Simulation summary

free-standing (001)-cut membrane of rutile-structured TiO2 (P42/mnm) comprising 10 cationic layers, (2×2) cell, 8 H2O(ads)/84 Å² on each side; one-shot HSE06 on r2SCAN+rVV10 orbitals and geometries (remark: not checked against measurements; sensitive to the arrangement of H); ionization energy shift with respect to the bare film (referenced to the bulk band edge, average of both faces): 0.13 eV
unsupported 6-cation-layer HfO2 (110) slab cleaved from the tetragonal P42/nmc phase, 2 adsorbed H2O per face per 26 Å² surface unit cell, indices based on a 3.6 × 3.6 × 5.2 Å unit cell; HSE06 on r2SCAN+rVV10 geometries (remark: not checked against measurements; it may have no barrier to the lower form; the bare film was held to its symmetry; sensitive to the arrangement of H; only metastable); ionization energy shift with respect to the bare film (referenced to the bulk band edge, average of both faces): -2.39 eV